{"compound": "Cu2VO5", "space_group": "P21/c", "method": "r2SCAN+U+rVV10", "largest atomic moment [μB]": 0.65, "magnetisation [T]": 0.00, "lead of parallel spins over the best other order [meV per magnetic atom]": -7.2}
{"compound": "orthorhombic SiS₂", "method": "diffusion Monte Carlo on cohesion (with LDA's fixed nodes)", "cohesive energy by diffusion Monte Carlo [eV per atom]": 4.32, "measured": "cohesive energy = 4.21 eV per atom (heats of formation)"}
{"compound": "Ti4Ni4Si7", "space_group": "I4/mmm", "method": "r2SCAN", "density [g/cm³]": 5.39, "energy above competing phases [meV/atom]": -12, "cohesive energy [eV/atom]": 5.39, "states at Fermi level [per eV per atom]": 0.51}
{"compound": "Fe2CoAl", "space_group": "F-43m", "system": "(331) surface", "method": "r2SCAN", "surface energy [J/m2]": 2.38}
{"compound": "PbBi6Te10", "space_group": "R-3m", "method": "r2SCAN+rVV10", "formation energy [eV/atom]": -0.29, "measured": "formation enthalpy = -333 kJ/mol (298 K)"}
{"compound": "Sr₂Ba₂As₂O", "space_group": "I4/mmm, tetragonal", "method": "r2SCAN", "volume [Å³/atom]": 29.7}
{"compound": "PdCrTi₂", "space_group": "Fm3̄m, cubic", "method": "r2SCAN", "net magnetic moment [μB/atom]": 0.00}
{"compound": "Li2Cu5Si4O14", "space_group": "P-1", "method": "r2SCAN+U+rVV10", "largest atomic moment [μB]": 0.73, "magnetisation [T]": 0.00, "lead of parallel spins over the best other order [meV per magnetic atom]": -6.3}
{"compound": "Li2BaSe2", "space_group": "P-3m1", "method": "AFQMC on cohesion (with the RPA's size correction)", "cohesive energy by AFQMC [eV per atom]": 3.872, "share of the cohesive energy that comes from correlation [%]": 29}
{"compound": "Co₃BiO₈", "space_group": "P4₁, tetragonal", "method": "r2SCAN+U", "shear modulus [GPa]": 62, "Young's modulus [GPa]": 156}
{"compound": "HfVSi", "space_group": "P4/nmm", "method": "r2SCAN", "shear modulus [GPa]": 80, "Young's modulus [GPa]": 207}
{"compound": "CuLa₄LiO₈", "space_group": "Cmmm, orthorhombic", "method": "HSE06", "computed band gap [eV]": 2.63}